Calculated properties

Compound; Space group; Case; Functional; Result
ordered MoS₁.₅Se₀.₅; P3m1; P = 1.5 GPa; r²SCAN+D3(BJ); cell volume per atom 18 A^3/atom
CsCl-type caesium iodide; Pm-3m; -2.4% (110) biaxial strain; SCAN; "E(ε) − E(0) 5.052 meV/atom; avg. in-plane stress (+ = tension) -0.730 GPa"